1. Fe2CoGa (P4/mmm): r2SCAN largest local moment 2.82 μB, volume magnetization μ0M 0.00 T, magnitude of the spin polarization at the Fermi level 0.0 %, lowest energy among non-FM spin configurations, referenced to FM -53.5 meV per magnetic atom [experiment: Fe2CoGa (L2_1, Fm-3m): saturation moment per atom 1.27 μB]
2. Rb2LiYSb2 (P-4m2): r2SCAN net magnetization 0.00 μB per atom
3. MnI2 (P6_3mc): r²SCAN+U E_form -0.86 eV/atom [experiment: MnI2 (P-3m1): formation enthalpy -59.3 kcal/mol (298 K)]
4. Hf3Ni20B6 (Fm-3m), temperature: 1600: PET-MAD average coefficient of linear thermal expansion between 300 K and 1600 K from MD simulations using a universal machine-learning potential 13.4 10⁻⁶/K, thermal expansion anisotropy (max − min over the cell axes) from 300 K to 1600 K in MD with a universal interatomic potential 0.0 10⁻⁶/K
5. SnTaO2F3 (P2_1/m), treated as non-magnetic: r²SCAN+rVV10 atomic volume 15.4 Å3/atom
6. Cs2CuAuBr6 (P4/mmm): r²SCAN+rVV10 net magnetization 0.00 μB per atom
7. CdI2-type Zn(OH)2: HSE06 computed VBM–CBM gap 4.56 eV
8. AgCo2GaSe4 (Pmn2_1): r²SCAN+rVV10 net magnetization 0.00 μB per atom